DFT results

Y2MnRh4B4 (#69) by r²SCAN => largest atomic moment 2.14 μB, magnetisation 0.00 T, size of the spin polarisation at Fermi level 0.00 %, lead of parallel spins over the best other order -42 meV per magnetic atom
MgW2CN2 (#166) by r²SCAN => net moment 0.0 μB/atom
GaTaO2 (#65), NM calculation by r²SCAN => density 7.53 g/cm³, cohesive energy 6.17 eV/atom, states at Fermi level 0.126 per eV per atom
Cs7KTl4Mn4Br12Cl12 (#8) by r2SCAN+rVV10 => density 4.39 g/cm³, energy above competing phases 55 meV/atom, cohesive energy 3.18 eV/atom